{"compound": "C₂H₆(ads) → 2 CH₃(ads) on Ru(10-15)", "method": "rev-vdW-DF2", "remark": "this method missed its lab check", "activation barrier from the adsorbed reactant [eV]": 1.47, "energy of the transition state relative to the gas-phase reactant [eV]": 0.99}